Computed values

Formula; Case; Method; Remark; Core-level Hf 4f7/2 binding-energy shift (relative to the substrate's own line) [eV]; Initial-state part of the Hf 4f7/2 shift (relative to the substrate's own line) [eV]; Final-state (screening) part of the Hf 4f7/2 shift (relative to the substrate's own line) [eV]
a-HfO2 (6.7 OH/nm²); "surface Hf atom (bonded to 6 O, and to O of the adsorbate; 3.1 Å below the adsorbate-free surface's top heavy atom) beside intact adsorbed MoO2Cl2, areal coverage of 0.84 per square nanometer"; r2SCAN ΔSCF on r2SCAN+rVV10 geometries; "its lab check passed, but had no case like this; one small patch, and a learned potential made the glass; less sure for a transition metal in a compound"; 0.58; 0.54; 0.04